{"formula": "(110) Ag8Zn2Ga surface", "sg": "C2/m", "case": "t_film = 7.8 Å", "xc": "GGA-PBEsol", "computed E_gap [eV]": 0.0}
{"formula": "(110) Ru5GeSi4 surface", "sg": "P4/mmm", "case": "t_film = 6.2 Å", "xc": "N12", "computed E_gap [eV]": 0.0}
{"formula": "YNbO4", "sg": "P2/c", "case": "(010) surface, 10.8 Å film", "xc": "BLYP", "E_vac − E_CBM [eV]": 3.4}
{"formula": "(100) NbNi8 surface", "sg": "I4/mmm", "case": "t_film = 11.2 Å", "xc": "GGA-PBEsol", "density of electronic states g(E) within roughly 0.2 eV on either side of the Fermi level [states/eV per atom]": 1.436, "spin polarization near EF [%]": -49.05, "highest spin magnetic moment among all atomic sites [μ_B]": 0.613}
{"formula": "Cd5ZnS2Se4", "sg": "Cm", "case": "neutral Se-on-S antisite (site 2 of 2), 36-atom cell, from the pure elements", "xc": "GGA-PBEsol", "energy of formation [eV]": 0.2}
{"formula": "monoclinic zinc diarsenide", "case": "gallium on the zinc site (Ga_Zn) (site 1 of 2), sublattice concentration 1/16", "xc": "SevenNet-0+D3(BJ) (machine-learned potential)", "remark": "doubtful: it relaxed to a cell whose proportions differ from the given one's by over 8%", "energy of substitution [eV]": 0.0}
{"formula": "ScHf3N2", "sg": "P-3m1", "case": "neutral N interstitial, 36-atom cell", "xc": "r2SCAN+D3(BJ)", "density of electronic states g(E) within roughly 0.4 eV on either side of the Fermi level [states/eV per atom]": 0.547}
{"formula": "Sb2S2Te", "sg": "R3m", "case": "nanosheet, 1 monolayer", "xc": "vdW-DF3-opt2", "cleavage energy Ecl [J/m²]": 0.4}